Calculated properties

compound & system & theory & remark & result \\
\hline
Y-doped wurtzite GaN with Y on 33.3% of cation sites & (0001) epitaxial film, -3% biaxial strain, alloy modeled by one Ga32Y16N48 SQS & r2SCAN+rVV10 & - & average volume per cation 25.72 Å3; unit-cell c/a ratio 1.659; mean u parameter 0.3755; mean biaxial stress (tension positive) -7.1 GPa \\
orthorhombic HfO2 (Pbcn, nonpolar) with cation substitution levels of 6.25% Al and 3.12% Ce and a compensating O-site vacancy fraction of 1.56% & 0 GPa, Hf29Al2CeO63 quasirandom supercell, single configuration & r2SCAN+rVV10 & - & average volume per cation 35.65 Å3 \\
Mg+Zr co-substituted AlN in the zinc blende structure (cation site fractions: Mg 4.17%, Zr 4.17%) & 0 GPa, Al44Mg2Zr2N48 quasirandom supercell, single configuration & r2SCAN+rVV10 & - & average volume per cation 21.36 Å3 \\
zinc blende Al0.75Sc0.25N with Ca on 2.08% of the cation sites and Zr on 2.08% of the cation sites & stress-free, one quasi-random Al34Sc12ZrCaN48 cell & r2SCAN+rVV10 & - & average volume per cation 23.10 Å3 \\
wurtzite-structure AlN with an overall cation-site B fraction of 8.33% and the dopants filling adjacent cation layers along c in turn & stress-free Al44B4N48 supercell, coherent polarization reversal via the layered hexagonal structure & r2SCAN+rVV10 & - & VTS per cation 19.08 Å3; ratio of lattice constants c/a at the transition state 1.305; computed band gap (at the transition state) 3.48 eV \\
P42/nmc tetragonal Hf0.5Zr0.5O2, Mg on 3.12% of cation sites, compensating O vacancies on 1.56% of O sites & lattice-matched to the polar phase's (111) plane under +2% biaxial strain, own minimum-energy orientation, cation disorder from a single Zr16Hf15MgO63 SQS & r2SCAN+rVV10 & the tetragonal cell is distorted, and is tetragonal only on average & average volume per cation 33.74 Å3; mean biaxial stress (tension positive) 2.3 GPa \\
polar orthorhombic (Pca21) ZrO2 with Ge on 6.25% of the cation sites & (111) film at 0% biaxial strain, one quasi-random Zr30Ge2O64 cell, lowest unconstrained path found for polarization reversal in 32 formula units & r2SCAN+rVV10 & - & VTS per cation 33.88 Å3; computed band gap (at the transition state) 4.45 eV \\
zinc-blende-type Al0.83Sc0.17N alloyed with Lu at a cation fraction of 4.17% & 0 GPa, Al38Sc8Lu2N48 quasirandom supercell, single configuration & r2SCAN+rVV10 & - & average volume per cation 22.46 Å3 \\